Calculated properties

Task: estimate the HSE06@PBE result for PbCdSe₂ in R3m (at 4 GPa).
Answer: computed minimum direct energy gap 2.070 eV